DFT results

* Ba2NdRuO6 (Fm-3m, cubic): r2SCAN meta-GGA (remark: has imaginary modes) most imaginary phonon frequency -79 cm-1, highest phonon frequency 775 cm-1
* Sr6Co3ScO12 (P1, triclinic): r²SCAN+U (remark: has imaginary modes) most imaginary phonon frequency -78 cm-1, highest phonon frequency 624 cm-1, highest longitudinal phonon frequency at gamma 620 cm-1
* NH4WCl6 (C2/c): r²SCAN+U+rVV10 (remark: has imaginary modes) most imaginary phonon frequency -189 cm-1, highest phonon frequency 3460 cm-1, highest longitudinal phonon frequency at gamma 3460 cm-1
* Ag5F8 (C2/m): r2SCAN meta-GGA (remark: has imaginary modes) most imaginary phonon frequency -144 cm-1
* rhombohedral LiZr2(PO4)3: r2SCAN meta-GGA (remark: has imaginary modes) most imaginary phonon frequency -112 cm-1, highest phonon frequency 1244 cm-1, highest longitudinal phonon frequency at gamma 1244 cm-1
* SrCa2CoF8 (P2/m, monoclinic): r²SCAN+U (remark: has imaginary modes) most imaginary phonon frequency -97 cm-1, highest phonon frequency 455 cm-1, highest longitudinal phonon frequency at gamma 453 cm-1
* SrFe2IrO6(O2) (P-1, triclinic): r²SCAN+U (remark: has imaginary modes) most imaginary phonon frequency -34 cm-1
* CaAgRuF6 (P42nm, tetragonal): r2SCAN meta-GGA (remark: has imaginary modes) most imaginary phonon frequency -199 cm-1, highest phonon frequency 553 cm-1, highest longitudinal phonon frequency at gamma 553 cm-1
* BaTa2O6 (P4/mmm): r2SCAN meta-GGA (remark: has imaginary modes) most imaginary phonon frequency -43 cm-1, highest phonon frequency 999 cm-1, highest longitudinal phonon frequency at gamma 997 cm-1
* Ba3SiO5 (P-43m, cubic): r2SCAN meta-GGA (remark: has imaginary modes) most imaginary phonon frequency -56 cm-1, highest phonon frequency 915 cm-1, highest longitudinal phonon frequency at gamma 914 cm-1
* Sr3Cu2Sc2O5Se2 (I4/mmm, tetragonal): r2SCAN meta-GGA (remark: has imaginary modes) most imaginary phonon frequency -66 cm-1, highest phonon frequency 812 cm-1, highest longitudinal phonon frequency at gamma 812 cm-1
* Ag3AsO4 (P-43n, cubic): r2SCAN meta-GGA (remark: has imaginary modes) most imaginary phonon frequency -28 cm-1